polar o-ZrO<sub>2</sub> co-doped on the cation sublattice with Mg (3.12%) and Nb (6.25%), zero stress, single Zr<sub>29</sub>Nb<sub>2</sub>MgO<sub>64</sub> SQS, lowest-energy unconstrained switching path found, 32 f.u. reversed / DFT (LDA) (remark: not checked against measurements) / polarization reversal barrier: 28.4 meV per formula unit